V_O–F complex near the o-Hf0.5Zr0.5O2(100)/a-SiO2 interface, 5.7 Å into the a-SiO2 from interface 1 / HSE06 (remark: one site in one model; not checked against measurements) / binding energy (positive if bound) relative to interstitial F 5.9 Å into the amorphous SiO2 (Fermi level at the CBM of orthorhombic Hf0.5Zr0.5O2): 0.08 eV